Computed values

Task: estimate the mBJ result for Cd2TeSe (P-4m2).
Answer: me* 0.16 m_e

Q: What does DFT (PBEsol) give for TaSb2 (C2/m)?
A: The cell volume per atom is 22 Å3/atom.

Q: What does DFT (PBEsol) give for K2SnGeCl6 (P4/mmm) (at 8 GPa)?
A: The theoretical bandgap is 0.0 eV.

Q: What does HSE06 hybrid DFT give for a sheet of SnBi2Te4?
A: The theoretical bandgap is 1.1 eV.

Task: estimate the DFT (PBEsol) result for Ga2InP3 (P3m1) (-2.25% biaxial strain parallel to (0001), zero out-of-plane strain) (remark: doubtful).
Answer: me* 0.38 m_e

Task: estimate the PET-MAD-S 1.6 (machine-learned potential) result for Ti3Ta2NbC6 (P3m1) (+1.6% biaxial strain in the (0001) plane).
Answer: cell volume per atom 11 Å3/atom

Q: What does DFT (PBE) give for AlB2-type YB2 (P6/mmm) (+2.4% biaxial strain in the (0001) plane)?
A: The softest optical mode frequency at q = 0 (negative if unstable) is 337.7 cm⁻¹.

Q: What does DFT (PBEsol) give for 4H-Au (P63/mmc) (under uniaxial strain of +1.5% in the [0001] direction, other dimensions fixed)?
A: The average nearest-neighbor distance is 2.888 Å, the shortest Au–neighbor distance in the first coordination shell is 2.888 Å and the maximum first-shell Au–neighbour separation r_max is 2.947 Å.

Q: What does DFT (PBE) give for WTi3O8 (C2/m)?
A: The shortest Ti–neighbor distance in the first coordination shell is 1.966 Å and the maximum first-shell Ti–neighbour separation r_max is 2.028 Å.

Task: estimate the HSE06@PBE result for GaIn2P3 (P3m1) (uniaxial strain ε = +1.5% along [0001]).
Answer: theoretical lowest direct band-gap energy E_dir 1.264 eV

Q: What does GLLB-SC give for GeO4Sn3 (C2/m) (under 6 GPa)?
A: The me* is 0.32 m_e.

Q: What does Tersoff (force field) give for GeSi (R-3m) (uniaxial strain ε = -2% along [11-20])?
A: The softest optical mode frequency at q = 0 (negative if unstable) is 125.9 cm⁻¹.

Q: What does DFT (PBEsol) give for Ge3SiO8 (C2/m) (+1.5% uniaxial strain along [100])?
A: The theoretical lowest direct band-gap energy E_dir is 2.227 eV.

Task: estimate the DFT (PBEsol) result for Mg2ScTa (Pmm2) (under biaxial strain of +2% in the (001) plane).
Answer: maximum first-shell Ta–neighbour separation r_max 3.190 Å and εzz (z normal to the (001) plane) -1.739 %

Task: estimate the DFT (PBE) result for a 2D form of GaSe (uniaxial strain εxx = +0.5%, x ∥ shortest lattice vector).
Answer: ionization energy 5.8 eV

Q: What does HSE06 hybrid DFT give for Al3O8ScZn2 (R-3m)?
A: The theoretical bandgap is 5.4 eV.